Calculated properties

Calculations on cubic NbBaO<sub>3</sub> with r²SCAN+rVV10 yield a calculated electronic band gap of 0.00 eV. Calculations on RhIrBaC<sub>2</sub> (space group I-4m2) with PET-OMat-S (machine-learned potential) yield a G<sub>Hill</sub> of 48.84 GPa, a VRH-averaged elastic modulus E of 129.1 GPa, an elastic stiffness coefficient c<sub>11</sub> of 252.2 GPa, an elastic stiffness coefficient c<sub>12</sub> of 165.7 GPa, an elastic stiffness coefficient c<sub>13</sub> of 19.89 GPa and an elastic stiffness coefficient c<sub>33</sub> of 215.9 GPa. Calculations on CdN<sub>6</sub> (space group C2) (pressurized to 10 GPa) with DFT (r2SCAN) yield a calculated electronic band gap of 1.91 eV. Calculations on Ba<sub>6</sub>Te<sub>2</sub>S<sub>3</sub>Se (space group C2) with PET-OMat-S (machine-learned potential) yield a G<sub>Hill</sub> of 20.15 GPa, a VRH-averaged elastic modulus E of 50.56 GPa, a Poisson's ratio (Voigt–Reuss–Hill average) of 0.255, a polycrystalline longitudinal sound velocity of 3.652 km/s, a S-wave velocity of the polycrystalline material of 2.095 km/s and a Debye temperature from elastic constants of 206.4 K. With DFT (r2SCAN), we obtain for ordered Cd<sub>0.75</sub>Mg<sub>0.25</sub>S<sub>0.5</sub>Te<sub>0.5</sub> (space group P3m1) (pressurized to 6 GPa) an atomic volume of 26.7 Å³/atom. Calculations on Li2ClBr (space group P-4m2) (at 2 GPa) with DFT-PBEsol yield an atomic volume of 20.6 Å³/atom. With DD-RSH-CAM, we obtain for CaReF6 (space group R-3) a total magnetic moment per atom of 0.38 μB per atom. Calculations on AgCs<sub>3</sub>O (space group P6<sub>3</sub>/mmc) with DFT-PBEsol yield an ε<sub>s</sub> of 11.5.